Compound & Case & Method & Remark & Stable charge with the Fermi level at the VBM of amorphous InGaZnO4 [e] \\
\hline
C_O-F complex near the a-Al2O3/a-InGaZnO4 interface & at a depth of 6.3 Å in amorphous InGaZnO4 from interface 2 & HSE06 & one site in one model; shallow levels aren't counted; includes a wider rearrangement of the stack; its depth differs with its charge & 5 \\